With PBE+D3(BJ), we obtain for HfTe₂ (space group P3̄m1, no. 164) (-4.5% strain along [11̄00], no Poisson relaxation) a density of electronic states g(E) within roughly 0.2 eV on either side of the Fermi level of 0.325 states/eV per atom, an average Fermi velocity of 5.774 10⁵ m/s, a strain energy per atom of 15.60 meV/atom and a uniaxial stress (tension positive) of -4.036 GPa.